Calculated properties

amorphous Hf0.69Si0.31O2 by r²SCAN with HSE06's shift (remark: a learned potential made the glass) -> calculated Eg (Tauc) 5.76 eV, refractive index n at λ = 633 nm 1.913
amorphous Si50K30P12Na8 oxide by r²SCAN with HSE06's shift (remark: a learned potential made the glass) -> calculated Eg (Tauc) 6.18 eV, refractive index n at λ = 633 nm 1.477
amorphous Te34Ge28Se24Sb14 by r²SCAN with HSE06's shift (remark: a learned potential made the glass; this method failed a lab check: Tauc gap, between like materials) -> calculated Eg (Tauc) 0.807 eV
amorphous Si36Se33As22Ga9 by r²SCAN with HSE06's shift (remark: a learned potential made the glass; this method failed a lab check: Tauc gap, between like materials) -> calculated Eg (Tauc) 1.53 eV
amorphous Se50Ge43Sb7 by r²SCAN with HSE06's shift (remark: a learned potential made the glass; this method failed a lab check: Tauc gap, between like materials) -> calculated Eg (Tauc) 0.588 eV
amorphous K2O-doped SiO2 (5.3 mol% K2O) by r²SCAN with HSE06's shift (remark: a learned potential made the glass) -> calculated Eg (Tauc) 7.43 eV, refractive index n at λ = 633 nm 1.473
amorphous La2O3-TiO2-ZrO2 (33.3 mol% La2O3 and 16 mol% ZrO2, balance TiO2) by r²SCAN with HSE06's shift (remark: a learned potential made the glass) -> calculated Eg (Tauc) 4.52 eV, refractive index n at λ = 633 nm 2.149
amorphous Si0.71B0.21Ca0.08OxNy (N/(N+O) = 0.2) by r²SCAN with HSE06's shift (remark: a learned potential made the glass) -> calculated Eg (Tauc) 5.64 eV, refractive index n at λ = 633 nm 1.578
amorphous Na2O/B2O3-doped SiO2 (17.9 mol% Na2O and 5.6 mol% B2O3) by r²SCAN with HSE06's shift (remark: a learned potential made the glass) -> calculated Eg (Tauc) 6.18 eV, refractive index n at λ = 633 nm 1.485
amorphous Se55Ge25Te20 by r²SCAN with HSE06's shift (remark: a learned potential made the glass; this method failed a lab check: Tauc gap, between like materials) -> calculated Eg (Tauc) 1.34 eV
amorphous ZrO2-TiO2-Bi2O3 (46.2 mol% TiO2 and 2.6 mol% Bi2O3, balance ZrO2) by r²SCAN with HSE06's shift (remark: a learned potential made the glass) -> calculated Eg (Tauc) 4.11 eV, refractive index n at λ = 633 nm 2.336
amorphous Sb53Te47 by r²SCAN with HSE06's shift (remark: a learned potential made the glass; this method failed a lab check: Tauc gap, between like materials) -> calculated Eg (Tauc) 0.445 eV
amorphous Se58Sb42 by r²SCAN with HSE06's shift (remark: a learned potential made the glass; this method failed a lab check: Tauc gap, between like materials) -> calculated Eg (Tauc) 1.30 eV
amorphous Te43S25Ge20Ga12 by r²SCAN with HSE06's shift (remark: a learned potential made the glass; this method failed a lab check: Tauc gap, between like materials) -> calculated Eg (Tauc) 0.802 eV
amorphous Ti85Bi15 oxide by r²SCAN with HSE06's shift (remark: a learned potential made the glass) -> calculated Eg (Tauc) 3.80 eV, refractive index n at λ = 633 nm 2.442
amorphous Se40Te34Ge20Si6 by r²SCAN with HSE06's shift (remark: a learned potential made the glass; this method failed a lab check: Tauc gap, between like materials) -> calculated Eg (Tauc) 0.917 eV